DFT results

CdZnO2 (R3m), -1% biaxial strain in the (0001) plane / GGA-PBEsol / volume: 13.6 Å³ per atom